Simulation summary

formula	space group	functional	remark	formation energy [eV/atom]
tetragonal Cu1 F2 Li1	P4/mmm	PBEsol	doubtful: it relaxed to a cell whose proportions differ from the given one's by over 8%	-1.89
LaAuSb2	P4/nmm	r2SCAN	doubtful: it includes the strain energy of another functional's geometry	-0.86
PbSiAs2	R3m	LDA	-	0.12
hexagonal Ga1 Lu2 Sc1 Se6	P-6m2	LDA	-	-1.28